At the DFT-PBEsol level, RhNi4Cu4 in I4/mmm shows a density of states within about 0.2 eV of the Fermi level of 1.342 states/eV per atom, a spin polarisation near the Fermi level of -16.66 %, a shear modulus (Hill average) of 78.63 GPa, a Young's modulus (Hill average) of 209.3 GPa, an elastic constant C11 of 339.8 GPa and an elastic constant C12 of 103.6 GPa.
According to DFT (LDA), a SrNi2Si(100) slab in Pmmn (film thickness 4.0 Å) has a density of states within about 0.2 eV of the Fermi level of 0.441 states/eV per atom.
At the r2SCAN+rVV10 level, the (001) surface of MgHf2S4 in C2/m (16.4 Å film) shows a density of states within about 0.2 eV of the Fermi level of 0.261 states/eV per atom.
According to DFT-PBEsol, a CuAl6(101) slab in I4/mmm (film thickness 8.4 Å) has a density of states within about 0.2 eV of the Fermi level of 0.403 states/eV per atom.
At the r2SCAN+rVV10 level, a Ti2Al(10-10) slab in P6_3/mmc (film thickness 3.9 Å) shows a density of states within about 0.2 eV of the Fermi level of 2.084 states/eV per atom.
According to MS-B86bl, a Mg3Ga(0001) slab in R-3m (film thickness 9.9 Å) (remark: doubtful: the k-mesh, or the interpolation on it, may be too coarse) has a density of states within about 0.2 eV of the Fermi level of 0.463 states/eV per atom.
According to DFT-PBEsol, the (010) surface of InGeTe3 in P21/m (10.6 Å film) has a density of states within about 0.2 eV of the Fermi level of 0.409 states/eV per atom.
According to r2SCAN+rVV10, a Co2Cu3Al2(11-20) slab in R3m (film thickness 6.5 Å) has a density of states within about 0.2 eV of the Fermi level of 0.437 states/eV per atom and a largest spin moment on one atom of 2.111 μB.
At the DFT-HSE06 level, a Ti3Ni3Ge2Si(10-10) slab in P-62m (film thickness 5.3 Å) shows a density of states within about 0.2 eV of the Fermi level of 0.571 states/eV per atom.
According to HSE12s, a Hf3RhCo2Al3(10-10) slab in P-62m (film thickness 17.8 Å) has a density of states within about 0.2 eV of the Fermi level of 0.501 states/eV per atom.
According to PBEsol+SOC, a CaLaCo4As4(101) slab in P4/mmm (film thickness 3.7 Å) has a density of states within about 0.2 eV of the Fermi level of 0.926 states/eV per atom, a largest spin moment on one atom of 0.726 μB and a largest orbital moment on one atom, in size of 0.079 μB.
At the DFT-PBEsol level, RhNi4Al5 in P4/mmm shows a density of states within about 0.2 eV of the Fermi level of 0.385 states/eV per atom.
According to DFT-PBEsol, a (100) surface slab of Ti5Sn (thickness ≈ 8 Å) has a density of states within about 0.2 eV of the Fermi level of 1.410 states/eV per atom.
According to optB86b-vdW, CaIrPtSi2 in P4/nmm has a density of states within about 0.2 eV of the Fermi level of 0.366 states/eV per atom.
According to DFT-HSE06, the (101) surface of Hf2Ge in I4/mcm (8.2 Å film) has a density of states within about 0.2 eV of the Fermi level of 0.388 states/eV per atom.
At the DFT-r2SCAN level, a CoNi3Cu2(0001) slab in P-3m1 (film thickness 12.2 Å) shows a density of states within about 0.2 eV of the Fermi level of 0.994 states/eV per atom, a spin polarisation near the Fermi level of -60.71 % and a largest spin moment on one atom of 2.146 μB.
According to rev-vdW-DF2, MgPtIn in I4mm has a density of states within about 0.2 eV of the Fermi level of 0.298 states/eV per atom and a mean Fermi velocity of 8.739 10⁵ m/s.
According to DFT-r2SCAN, a Ta2WCu(110) slab in P4/mmm (film thickness 4.6 Å) has a density of states within about 0.2 eV of the Fermi level of 0.868 states/eV per atom.
At the DFT-r2SCAN level, the (11-20) surface of Co3PdNi in R3m (7.6 Å film) shows a density of states within about 0.2 eV of the Fermi level of 0.810 states/eV per atom, a spin polarisation near the Fermi level of -61.29 % and a largest spin moment on one atom of 2.083 μB.
At the DFT-HSE06 level, a (101) surface slab of Ta3WMn2 (~12 Å thick ({310} of the parent cubic lattice), outermost Mn replaced by Fe) shows a density of states within about 0.2 eV of the Fermi level of 0.410 states/eV per atom, a spin polarisation near the Fermi level of 8.06 % and a largest spin moment on one atom of 2.761 μB.
According to HSEsol, a HfMoSi(10-10) slab in P-62m (film thickness 12.1 Å) has a density of states within about 0.2 eV of the Fermi level of 0.534 states/eV per atom.
At the DFT-r2SCAN level, the (110) surface of TiVFeCo in F-43m (6.1 Å film) (remark: doubtful) shows a density of states within about 0.2 eV of the Fermi level of 0.804 states/eV per atom, a spin polarisation near the Fermi level of -17.87 % and a largest spin moment on one atom of 2.171 μB.
According to DFT (LDA), a Sc4Ag2ZnGa(11-20) slab in R-3m (film thickness 9.5 Å) has a density of states within about 0.2 eV of the Fermi level of 1.128 states/eV per atom.
According to DFT-HSE06, a HfGaAl(001) slab in P4/nmm (film thickness 7.0 Å) has a density of states within about 0.2 eV of the Fermi level of 0.718 states/eV per atom.
According to mBEEF, a Ta3NbV(100) slab in C2/m (film thickness 19.8 Å) has a density of states within about 0.2 eV of the Fermi level of 1.425 states/eV per atom.
At the DFT (LDA) level, a UBi2(100) slab in P4/nmm (film thickness 11.0 Å) (remark: not the ground state) shows a density of states within about 0.2 eV of the Fermi level of 3.417 states/eV per atom, a spin polarisation near the Fermi level of 84.91 % and a largest spin moment on one atom of 2.276 μB.
At the DFT (LDA) level, the (11-20) surface of CoPtGe4 in R-3m (8.1 Å film) shows a density of states within about 0.2 eV of the Fermi level of 0.561 states/eV per atom.
At the DFT (LDA) level, a Ta3W4Cr(110) slab in P4/mmm (film thickness 11.1 Å) shows a density of states within about 0.2 eV of the Fermi level of 0.710 states/eV per atom.
At the OFR2 level, a CoPt2Al4(0001) slab in R-3m (film thickness 20.3 Å) (remark: doubtful: the average over energy may be far from the value at the Fermi level itself, and can even change the other way) shows a density of states within about 0.2 eV of the Fermi level of 0.165 states/eV per atom.
According to DFT-HSE06, a Co6Ga5Al(010) slab in Cmmm (film thickness 12.0 Å) has a density of states within about 0.2 eV of the Fermi level of 0.298 states/eV per atom.
At the r2SCAN+SOC level, LaYRhCu in F-43m shows a density of states within about 0.2 eV of the Fermi level of 0.632 states/eV per atom and a mean Fermi velocity of 5.528 10⁵ m/s.
At the vdW-DF-cx level, the (001) surface of Nb3MoRu in Cmcm (9.0 Å film) shows a density of states within about 0.2 eV of the Fermi level of 0.812 states/eV per atom.